compound; symmetry; system; functional; remark; result; experiment
AuS2Sb; P3m1, no. 156; -; PBEsol+D3(BJ); doubtful: it includes the strain energy of another functional's geometry; E_f 0.04 eV atom⁻¹; -
Ag3InSe2; Pmmm, no. 47; -; DFT-LDA; doubtful: the k-mesh, or the interpolation on it, may be too coarse; DOS near EF (about ±0.2 eV) 0.406 states/eV per atom; -
calcium difluoride; P42/mnm, no. 136; +2.4% biaxial strain in the (001) plane; DFT (PBE); -; "length of lattice vector a 5.361 Å; c lattice constant 3.527 Å; density 2.557 g cm⁻³; mean distance to the closest neighbouring atom 2.297 Å; min. Ca–1NN distance 2.297 Å; longest Ca bond length in the first coordination shell 2.320 Å"; unstrained CaF2 (cubic, Fm-3m): density 3.18 g/cm³ (293 K)
Pt10Sn3Zn3; Amm2, no. 38; -1.2% biaxial strain in the (100) plane; DFT (PBEsol); -; "longest Zn bond length in the first coordination shell 3.103 Å; strain perpendicular to the (100) plane 1.569 %"; -
Br6CdCs2Pb; Pmm2, no. 25; +2.4% uniaxial strain along [010], other dimensions held; DFT-LDA; -; "E_strained − E_unstrained 3.183 meV per atom; uniaxial stress (tension positive) 1.220 GPa"; -
NaLiFe2Bi2; P4mm; -; WC; -; calculated band gap Eg 0.00 eV; -
Cs4F5Tl; C2/m, no. 12; -; DFT (PBE); -; "density 5.029 g cm⁻³; mean distance to the closest neighbouring atom 2.953 Å; length of lattice vector a 14.14 Å; lattice parameter b 4.262 Å; c lattice constant 10.46 Å; cell angle beta (conventional cell) 119.5 deg"; -
Se8Sn3Zr; R-3m, no. 166; on the lattice of ZrSn3S8; r2SCAN meta-GGA; doubtful; DOS near EF (about ±0.4 eV) 0.136 states/eV per atom; -
MgGeO2; P4mm; -; HSE06@PBE; -; calculated band gap Eg 2.27 eV; -
HgK; P-1, no. 2; -; DFT (PBE); -; DOS near EF (about ±0.2 eV) 0.462 states/eV per atom; -
CdCuO6Zn4; Cm, no. 8; -; HSE06 hybrid DFT; -; maximum local spin moment 0.772 μB; -
STeW; -; nanosheet, -0.5% biaxial strain in its plane; PET-MAD-S 1.6+D3(BJ) (machine-learned potential); -; "E_strained − E_unstrained 0.789 meV per atom; average in-plane stress σ2D (+ tensile, − compressive) -0.806 N/m"; -
BaZrSe3; P63/mmc; -; DFT (PBEsol); -; "length of lattice vector a 7.062 Å; c lattice constant 6.285 Å; density 5.694 g cm⁻³; mean distance to the closest neighbouring atom 2.841 Å"; -
Ga2GeO7Si; Cm, no. 8; -; DFT (PBEsol); -; volume per atom 11.0 Å^3/atom; -
CoFe3Te4; P-4m2, no. 115; -1.5% biaxial strain in the (001) plane; rev-vdW-DF2; -; total magnetic moment per atom 0.61 Bohr magnetons per atom; -
layered α-lithium metaaluminate; -; +1% uniaxial strain along [0001], other dimensions held; DFT (PBEsol); -; lowest ω_opt(Γ) (< 0 if imaginary) 244.0 cm-1; -
D03 AlCu3; -; -; MS2; -; volume per atom 12.0 Å^3/atom; -
MnNi5PdPt; Pmmm, no. 47; -; SevenNet-0 (machine-learned potential); -; bulk modulus K 173 GPa; -
B4CoPd3; Pm, no. 6; -; PET-OMat-S (machine-learned potential); -; bulk modulus K 207 GPa; -
Al5N8Sc3; Cm, no. 8; -; DFT (PBEsol); -; calculated band gap Eg 3.22 eV; -
delta′-Ti2N; I41/amd; +0.75% biaxial strain in the (001) plane; DFT (PBE); -; strain perpendicular to the (001) plane -0.458 %; -
HfNiO3; R-3, no. 148; -; DFT (PBE); -; bulk modulus K 160 GPa; -
CdHgSe2; P3m1, no. 156; -; HSE06 hybrid DFT; -; calculated band gap Eg 0.19 eV; -
TaMoS3Se; P3m1; -; r2SCAN+rVV10; doubtful: it includes the strain energy of another functional's geometry; E_f -1.04 eV atom⁻¹; -
elemental sulfur; Pm-3m, no. 221; -; DFT (PBE); -; DOS near EF (about ±0.2 eV) 0.442 states/eV per atom; -
GeSi5; P3m1, no. 156; -; PBE+D2; -; calculated direct band gap 1.351 eV; -
MgO4SnZn2; Cm, no. 8; -; DFT (PBEsol); -; reciprocal of the direction-averaged inverse hole effective mass 1.160 mₑ; -
Cs4MgAs2Cl12; R-3m; -; DFT (PBEsol); -; "length of lattice vector a 7.301 Å; c lattice constant 35.53 Å; density 3.436 g cm⁻³; mean distance to the closest neighbouring atom 2.649 Å; min. As–1NN distance 2.324 Å; longest As bond length in the first coordination shell 2.324 Å"; -
BaCaYAsO6; F-43m; -; DFT (PBE); -; volume per atom 13.6 Å^3/atom; -
Re3MoO12; Im-3m; -; PET-OMAD-S (machine-learned potential); without LO-TO splitting; highest Γ-point phonon frequency 953 cm-1; -
C2TaTi; R-3m, no. 166; +2.4% uniaxial strain along [1-100]; DFT (PBEsol); -; calculated band gap Eg 0.00 eV; -
tetragonal barium titanium oxide; P4mm, no. 99; +2.4% biaxial strain in the (100) plane, other dimensions held; DFT (PBEsol); -; calculated direct band gap 2.290 eV; unstrained BaTiO3 (tetragonal, P4mm): smallest direct gap 3.05 eV (single crystal, 298 K, from k^2 extrapolation, optical absorption edge)